First-principles data

With r²SCAN-D4//ωB97X-D3(BJ), we obtain for formation of a rearranged PbOCl⁺ ion via e⁻ + PbOCl$_{2}$ → PbOCl⁺ + Cl + 2e⁻ in the gas phase (remark: not checked against measurements) a thermodynamic energy threshold E$_{thr}$ at 0 K of 10.19 eV.
With HSE06 ΔSCF on r²SCAN geometries, we obtain for a Ga atom (neighbours O at 1.91, 1.95, 2.06 and 2.06 Å; H at 1.57 Å; nearest metal Ga at 2.94 Å; 1.57 Å from the defect) at an O vacancy holding one H (charge +1; as H on metal; the missing O was bonded to 2 Ga and 1 Zn; nearest metals Ga at 1.9 Å, Zn at 2.4 Å, Ga at 2.9 Å, Ga at 3.0 Å and In at 3.5 Å) in amorphous InGaZnO4 (remark: not checked against measurements; a learned potential made the glass; without the cell's charged background, about 0.2 eV higher per unit of positive charge) a Ga 2p core-level binding energy shift relative to the Ga average in the defect-free film of -0.37 eV.
With transition-state theory on ωB97M-V//r²SCAN+rVV10, we obtain for the reaction Ge-H* + SiH3Cl → Ge-SiH2Cl* + H2 on 2×1-reconstructed Ge(100) with both atoms of each dimer terminated by one H apiece (at a gas pressure of 10 Pa, in a 1.28 nm² simulation cell) (remark: r2SCAN+rVV10 missed its lab check on sticking probabilities; with estimated vibrations) a log10(k/s⁻¹) from the adsorbed state at 250 °C of -9.5.
With spin-polarized r²SCAN+rVV10 on geometries relaxed without spin, we obtain for the SrRuO$_{3}$(001)/wz-AlN(0001)/SrRuO$_{3}$(001) heterostructure in short circuit with RuO$_{2}$ electrode termination at both interfaces (8 cation planes thick, cubic perovskite SrRuO3 strained to fit the film, single domain) (remark: the same calculation in r2SCAN+rVV10 missed its lab check; an electrode reconstructed; an interface reacted; sensitive to spin; includes any change in the interface's bonding) a change in electron barrier height on polarisation reversal (pointing away from the electrode minus towards it) of 0.93 eV.
With HSE06 hybrid DFT, we obtain for C on Al's site next to N on O's site in alpha-Al2O3 (R-3c) (charge +1, spin 1/2, about C1 symmetry, nucleus: O with 4 Al at 1.84 to 2.03 Å, 2.79 Å from the atom with the most spin) (remark: this charge is never the stable one) an atomic p spin population ρ$_{p}$ (PAW sphere) of 0.018 electrons.
Calculations on a Nb atom occupying a Si lattice site (NbSi) in alpha-quartz silicon dioxide (charge -1, spin 1, about C2 symmetry, nucleus: Nb with 4 O at 1.97 to 2.02 Å, part of the defect and with the most spin) with HSE06 hybrid DFT (remark: transition-metal guests' couplings missed their lab check; much of the isotropic part may be the PAW potential's error; the PAW potential put a test molecule's isotropic part far off; the orbital term is left out, and may be large) yield an A$_{iso}$(⁹³Nb) of -3.11 MHz.
With harmonic transition-state theory on optB88-vdW//rev-vdW-DF2, we obtain for hydrogen abstraction from Ta(CH$_{3}$CH(CH$_{2}$)CH$_{3}$)Cl$_{4}$* by the Al-terminated Al$_{3}$Ta(110) surface to form Ta(CH$_{3}$C(CH$_{2}$)CH$_{3}$)Cl$_{4}$* and H* (remark: the same calculation in rev-vdW-DF2 missed its lab check on barriers; the barrier may be too low, as DFT didn't follow the whole path) a log10 of the forward rate coefficient in s⁻¹ at 200 °C of 5.8, a log10 of the forward rate coefficient in s⁻¹ at 300 °C of 7.1, a log10 of the forward rate coefficient in s⁻¹ at 400 °C of 7.9 and a base-10 logarithm of the per-site reverse rate constant in s⁻¹ at 300 °C and unit coverages of 9.7.
With r²SCAN on HSE06 geometries, we obtain for a C atom occupying an O lattice site (CO) in monoclinic zirconium oxide (P2$_{1}$/c, No. 14) (charge -1, spin 1/2, on the O site with 4 Zr at a mean 2.21 Å, about C1 symmetry, nucleus: Zr with 6 O at 2.10 to 2.25 Å and 1 C at 2.24 Å, 2.24 Å from the atom with the most spin) (remark: this charge is never the stable one; the isotropic part is numerically unsure by about 3 MHz; the isotropic part lacks core polarization; in a test radical the isotropic part was over 25% off the all-electron value) an a$_{iso}$(⁹¹Zr) of 13.7 MHz.